First-principles data

WNb2S6 in P-6m2, at 1 GPa / GFN1-xTB (tight binding) (remark: doubtful: it relaxed to a cell whose proportions differ from the given one's by over 8%) / near-Fermi-level density of states (DOS, window half-width ≈ 0.2 eV) 0.534 states/eV per atom
LiNbIrAl in P4222, tetragonal / r2SCAN / mass density 8.922 g/cm³ / mean nearest-neighbour (NN) spacing 2.687 Å / unit-cell edge length a 5.815 Å / c lattice constant 7.023 Å
Hf2Cu2GeSiAs2 in P-4m2, tetragonal / PET-OMat-S (machine-learned potential) / volume per atom 16.3 A^3/atom
SrHg2Ga2 in P4/nmm, tetragonal / PBEsol / near-Fermi-level density of states (DOS, window half-width ≈ 0.2 eV) 0.354 states/eV per atom